Computed values

RhNi2Cu2Al5 in P4mm, +1% biaxial strain in the (001) plane / AM05 / density of states within about 0.2 eV of the Fermi level: 0.365 states/eV per atom
HfIr in No. 123 / MS2 / density of states within about 0.2 eV of the Fermi level: 0.719 states/eV per atom / mean Fermi velocity: 5.329 10⁵ m/s